Task: estimate the r2SCAN+rVV10 result for SiMe3Cl adsorbed on bare α-Al2O3(0001) (coverage 0.73 per nm², intact) (remark: at best metastable, as a reacted form is lower in r2SCAN+rVV10).
Answer: slab deformation energy 0.26 eV, distortion energy of the adsorbate, E$_{dist}$,ads 0.09 eV, interaction term of the adsorption energy, with adsorbate and surface in their deformed geometries -1.48 eV and E$_{c}$^nl contribution to E$_{ads}$ -0.35 eV

Task: estimate the r2SCAN+rVV10 result for CF adsorbed on a bare NiSi(010) slab, Pnma convention with the shortest lattice constant along b (coverage 0.89 per nm², intact) (remark: the thin slab distorts; the surface is metastable, as it has a lower form; a bond of the surface opens).
Answer: slab deformation energy 0.22 eV, distortion energy of the adsorbate, E$_{dist}$,ads 0.17 eV, interaction term of the adsorption energy, with adsorbate and surface in their deformed geometries -4.87 eV, E$_{c}$^nl contribution to E$_{ads}$ -0.16 eV, zero-point vibrational energy difference upon adsorption 0.09 eV and largest harmonic wavenumber of the adsorbed species 1031 cm-1

Task: estimate the r2SCAN+rVV10 result for the NH$_{2}$/anatase TiO$_{2}$(101) adsorption system with a bare substrate (coverage 0.86 per nm², intact).
Answer: slab deformation energy 0.17 eV, distortion energy of the adsorbate, E$_{dist}$,ads 0.04 eV, interaction term of the adsorption energy, with adsorbate and surface in their deformed geometries -1.33 eV, E$_{c}$^nl contribution to E$_{ads}$ -0.13 eV, zero-point vibrational energy difference upon adsorption 0.11 eV and largest harmonic wavenumber of the adsorbed species 3533 cm-1

Task: estimate the r2SCAN+rVV10 result for Cl$_{2}$ adsorbed on a β-Si$_{3}$N$_{4}$(0001) surface terminated with 6.0 OH nm⁻² and 6.0 NH nm⁻² (coverage 0.67 per nm², intact) (remark: the surface is metastable, as it has a lower form).
Answer: slab deformation energy 0.02 eV, distortion energy of the adsorbate, E$_{dist}$,ads 0.00 eV, interaction term of the adsorption energy, with adsorbate and surface in their deformed geometries -0.40 eV, E$_{c}$^nl contribution to E$_{ads}$ -0.19 eV, zero-point vibrational energy difference upon adsorption 0.02 eV and largest harmonic wavenumber of the adsorbed species 529 cm-1

Task: estimate the r2SCAN+rVV10 result for CF$_{2}$ on the chlorinated ($\bar{1}$11) surface of monoclinic HfO$_{2}$, carrying 2.3 terminal and 6.9 bridging Cl per nm² (coverage 0.76 per nm², intact) (remark: at best metastable, as a reacted form is lower in r2SCAN+rVV10).
Answer: slab deformation energy 0.59 eV, distortion energy of the adsorbate, E$_{dist}$,ads 0.02 eV, interaction term of the adsorption energy, with adsorbate and surface in their deformed geometries -1.06 eV, E$_{c}$^nl contribution to E$_{ads}$ -0.22 eV, zero-point vibrational energy difference upon adsorption 0.09 eV and largest harmonic wavenumber of the adsorbed species 1259 cm-1

Task: estimate the r2SCAN+rVV10 result for acetic acid adsorbed on amorphous SiO2 with 2.1 OSiMe3 and 2.1 OH per nm² (coverage 0.69 per nm², intact) (remark: one small patch, and a learned potential made the glass; the surface is metastable, as it has a lower form; at best metastable, as a reacted form is lower in r2SCAN+rVV10).
Answer: slab deformation energy 0.21 eV, distortion energy of the adsorbate, E$_{dist}$,ads 0.03 eV, interaction term of the adsorption energy, with adsorbate and surface in their deformed geometries -1.02 eV and E$_{c}$^nl contribution to E$_{ads}$ -0.30 eV

Task: estimate the r2SCAN+rVV10 result for AlMe2Cl adsorbed on hydroxylated monoclinic ZrO2(-111), with 4.5 bridging OH per nm² (coverage 0.75 per nm², intact) (remark: partly dissociated, with a bond stretched by over 18%; a bond of the surface opens).
Answer: slab deformation energy 1.21 eV, distortion energy of the adsorbate, E$_{dist}$,ads 2.15 eV, interaction term of the adsorption energy, with adsorbate and surface in their deformed geometries -6.20 eV and E$_{c}$^nl contribution to E$_{ads}$ -0.47 eV

Q: What does r2SCAN+rVV10 give for HCl adsorbed on AlN(0001), with three F for every four top Al atoms (coverage 1.00 per nm², intact) (remark: the slab has an unscreened polarization field; at best metastable, as a reacted form is lower in r2SCAN+rVV10; a bond of the surface opens)?
A: The slab deformation energy is 0.53 eV, the distortion energy of the adsorbate, E$_{dist}$,ads is 0.21 eV, the interaction term of the adsorption energy, with adsorbate and surface in their deformed geometries is -1.94 eV, the E$_{c}$^nl contribution to E$_{ads}$ is -0.16 eV, the zero-point vibrational energy difference upon adsorption is 0.06 eV and the largest harmonic wavenumber of the adsorbed species is 1571 cm-1.

Task: estimate the r2SCAN+rVV10 result for Hf(OMe)4 adsorbed on TiN(111), with a full layer of NH in the places of the next N (coverage 1.08 per nm², intact) (remark: an idealized termination).
Answer: slab deformation energy 0.78 eV, distortion energy of the adsorbate, E$_{dist}$,ads 2.84 eV, interaction term of the adsorption energy, with adsorbate and surface in their deformed geometries -4.75 eV and E$_{c}$^nl contribution to E$_{ads}$ -0.82 eV

Q: What does r2SCAN+rVV10 give for the HF/GaSb(110) adsorption system with a bare substrate (coverage 0.63 per nm², intact)?
A: The slab deformation energy is 0.05 eV, the distortion energy of the adsorbate, E$_{dist}$,ads is 0.02 eV, the interaction term of the adsorption energy, with adsorbate and surface in their deformed geometries is -0.53 eV, the E$_{c}$^nl contribution to E$_{ads}$ is -0.08 eV, the zero-point vibrational energy difference upon adsorption is 0.04 eV and the largest harmonic wavenumber of the adsorbed species is 3431 cm-1.

Q: What does r2SCAN+rVV10 give for Si(OEt)4 adsorbed on bare bixbyite In2O3(111) (coverage 0.56 per nm², intact)?
A: The slab deformation energy is 0.40 eV, the distortion energy of the adsorbate, E$_{dist}$,ads is 2.67 eV, the interaction term of the adsorption energy, with adsorbate and surface in their deformed geometries is -5.43 eV and the E$_{c}$^nl contribution to E$_{ads}$ is -0.81 eV.

Q: What does r2SCAN+rVV10 give for BCl$_{3}$ adsorbate on the clean (0001) surface of cobalt (coverage 1.19 per nm², intact) (remark: at best metastable, as a reacted form is lower in r2SCAN+rVV10)?
A: The slab deformation energy is 0.12 eV, the distortion energy of the adsorbate, E$_{dist}$,ads is 2.08 eV, the interaction term of the adsorption energy, with adsorbate and surface in their deformed geometries is -3.65 eV, the E$_{c}$^nl contribution to E$_{ads}$ is -0.52 eV, the zero-point vibrational energy difference upon adsorption is -0.02 eV and the largest harmonic wavenumber of the adsorbed species is 566 cm-1.

Task: estimate the r2SCAN+rVV10 result for N$_{2}$O adsorbed on silicon (100)-(2×1) with one NH$_{2}$ and one H on every dimer, the NH$_{2}$ groups lined up on the same side of the row (coverage 0.85 per nm², intact) (remark: at best metastable, as a reacted form is lower in r2SCAN+rVV10).
Answer: slab deformation energy 0.01 eV, distortion energy of the adsorbate, E$_{dist}$,ads 0.00 eV, interaction term of the adsorption energy, with adsorbate and surface in their deformed geometries -0.23 eV, E$_{c}$^nl contribution to E$_{ads}$ -0.12 eV, zero-point vibrational energy difference upon adsorption 0.02 eV and largest harmonic wavenumber of the adsorbed species 2341 cm-1

Q: What does r2SCAN+rVV10 give for 1,2,4-triazole adsorbed on bare Ru(0001) (coverage 0.99 per nm², intact)?
A: The slab deformation energy is 0.19 eV, the distortion energy of the adsorbate, E$_{dist}$,ads is 1.33 eV, the interaction term of the adsorption energy, with adsorbate and surface in their deformed geometries is -3.13 eV and the E$_{c}$^nl contribution to E$_{ads}$ is -0.57 eV.

Q: What does r2SCAN+rVV10 give for NF2 adsorbed on bare Cu(111) (coverage 1.14 per nm², intact)?
A: The slab deformation energy is 0.11 eV, the distortion energy of the adsorbate, E$_{dist}$,ads is 0.24 eV, the interaction term of the adsorption energy, with adsorbate and surface in their deformed geometries is -1.49 eV, the E$_{c}$^nl contribution to E$_{ads}$ is -0.21 eV, the zero-point vibrational energy difference upon adsorption is 0.03 eV and the largest harmonic wavenumber of the adsorbed species is 833 cm-1.

Q: What does r2SCAN+rVV10 give for InMe3 adsorbed on bare CoSi2(111), ending in a Si-Co-Si trilayer (coverage 0.91 per nm², intact) (remark: at best metastable, as a reacted form is lower in r2SCAN+rVV10)?
A: The slab deformation energy is 0.00 eV, the distortion energy of the adsorbate, E$_{dist}$,ads is 0.49 eV, the interaction term of the adsorption energy, with adsorbate and surface in their deformed geometries is -1.36 eV and the E$_{c}$^nl contribution to E$_{ads}$ is -0.45 eV.

Q: What does r2SCAN+rVV10 give for SiF$_{4}$/fluorinated β-Ga$_{2}$O$_{3}$(010) (F_t 2.9 nm⁻², F_br 8.7 nm⁻²) (coverage 0.73 per nm², intact) (remark: the surface is metastable, as it has a lower form)?
A: The slab deformation energy is 0.10 eV, the distortion energy of the adsorbate, E$_{dist}$,ads is 0.16 eV, the interaction term of the adsorption energy, with adsorbate and surface in their deformed geometries is -1.06 eV, the E$_{c}$^nl contribution to E$_{ads}$ is -0.27 eV, the zero-point vibrational energy difference upon adsorption is 0.03 eV and the largest harmonic wavenumber of the adsorbed species is 1057 cm-1.

Task: estimate the r2SCAN+rVV10 result for TiCl$_{4}$ adsorbed on Ge(111)-(1×1)-Cl with monolayer Cl termination of the top Ge atoms (coverage 0.80 per nm², intact).
Answer: slab deformation energy 0.00 eV, distortion energy of the adsorbate, E$_{dist}$,ads 0.00 eV, interaction term of the adsorption energy, with adsorbate and surface in their deformed geometries -0.32 eV, E$_{c}$^nl contribution to E$_{ads}$ -0.23 eV, zero-point vibrational energy difference upon adsorption 0.01 eV and largest harmonic wavenumber of the adsorbed species 505 cm-1

Q: What does r2SCAN+rVV10 give for Cr(CO)$_{6}$ adsorbed on monolayer MoS$_{2}$ (freestanding) (coverage 0.72 per nm², intact)?
A: The slab deformation energy is 0.00 eV, the distortion energy of the adsorbate, E$_{dist}$,ads is 0.00 eV, the interaction term of the adsorption energy, with adsorbate and surface in their deformed geometries is -0.35 eV and the E$_{c}$^nl contribution to E$_{ads}$ is -0.30 eV.

Task: estimate the r2SCAN+rVV10 result for SiH2(NEt2)2 adsorbed on hydroxylated bixbyite Y2O3(111), with 3.1 bridging OH per nm² (coverage 0.52 per nm², intact).
Answer: slab deformation energy 0.63 eV, distortion energy of the adsorbate, E$_{dist}$,ads 1.92 eV, interaction term of the adsorption energy, with adsorbate and surface in their deformed geometries -4.63 eV and E$_{c}$^nl contribution to E$_{ads}$ -0.77 eV

Q: What does r2SCAN+rVV10 give for HfCl$_{4}$ on amorphous Si$_{2}$N$_{2}$O with 1.7 NH$_{2}$/nm², 3.4 OH/nm² and 3.4 NH/nm² (coverage 0.85 per nm², intact) (remark: one small patch, and a learned potential made the glass; the surface is metastable, as it has a lower form)?
A: The slab deformation energy is 0.80 eV, the distortion energy of the adsorbate, E$_{dist}$,ads is 0.95 eV, the interaction term of the adsorption energy, with adsorbate and surface in their deformed geometries is -3.56 eV, the E$_{c}$^nl contribution to E$_{ads}$ is -0.43 eV, the zero-point vibrational energy difference upon adsorption is 0.02 eV and the largest harmonic wavenumber of the adsorbed species is 362 cm-1.

Q: What does r2SCAN+rVV10 give for HCl adsorbed on hydroxylated wurtzite ZnO(10-10), with 3.0 terminal OH, 3.0 bridging OH and 3.0 H2O per nm² (coverage 0.75 per nm², intact) (remark: at best metastable, as a reacted form is lower in r2SCAN+rVV10)?
A: The slab deformation energy is 0.09 eV, the distortion energy of the adsorbate, E$_{dist}$,ads is 0.06 eV, the interaction term of the adsorption energy, with adsorbate and surface in their deformed geometries is -0.64 eV, the E$_{c}$^nl contribution to E$_{ads}$ is -0.12 eV, the zero-point vibrational energy difference upon adsorption is 0.05 eV and the largest harmonic wavenumber of the adsorbed species is 2100 cm-1.

Q: What does r2SCAN+rVV10 give for the SOCl$_{2}$/NiAl(110) adsorption system with a bare substrate (coverage 1.08 per nm², intact) (remark: at best metastable, as a reacted form is lower in r2SCAN+rVV10)?
A: The slab deformation energy is 0.00 eV, the distortion energy of the adsorbate, E$_{dist}$,ads is 0.00 eV, the interaction term of the adsorption energy, with adsorbate and surface in their deformed geometries is -0.38 eV, the E$_{c}$^nl contribution to E$_{ads}$ is -0.26 eV, the zero-point vibrational energy difference upon adsorption is 0.01 eV and the largest harmonic wavenumber of the adsorbed species is 1253 cm-1.

Task: estimate the r2SCAN+rVV10 result for the MoCl$_{5}$/RuO$_{2}$(110) adsorption system with a bare substrate (coverage 0.85 per nm², intact) (remark: the slab's magnetism is unchecked; the slab's magnetism is probably much exaggerated; at best metastable, as a reacted form is lower in r2SCAN+rVV10).
Answer: slab deformation energy 0.20 eV, distortion energy of the adsorbate, E$_{dist}$,ads 0.33 eV, interaction term of the adsorption energy, with adsorbate and surface in their deformed geometries -2.87 eV, E$_{c}$^nl contribution to E$_{ads}$ -0.57 eV, zero-point vibrational energy difference upon adsorption 0.02 eV and largest harmonic wavenumber of the adsorbed species 436 cm-1

Q: What does r2SCAN+rVV10 give for SiH2(NHtBu)2 adsorbed on hydroxylated hexagonal La2O3(0001), with 10.0 OH per nm² (coverage 0.83 per nm², intact) (remark: one of several forms of this termination; the surface is metastable, as it has a lower form; a bond of the surface opens)?
A: The slab deformation energy is 1.55 eV, the distortion energy of the adsorbate, E$_{dist}$,ads is 2.11 eV, the interaction term of the adsorption energy, with adsorbate and surface in their deformed geometries is -4.88 eV and the E$_{c}$^nl contribution to E$_{ads}$ is -0.74 eV.

Task: estimate the r2SCAN+rVV10 result for Hf(NEtMe)4 adsorbed on 4H-SiC(0001), with one OH on each top Si atom (coverage 0.56 per nm², intact) (remark: an idealized termination).
Answer: slab deformation energy 0.04 eV, distortion energy of the adsorbate, E$_{dist}$,ads 0.25 eV, interaction term of the adsorption energy, with adsorbate and surface in their deformed geometries -1.05 eV and E$_{c}$^nl contribution to E$_{ads}$ -0.73 eV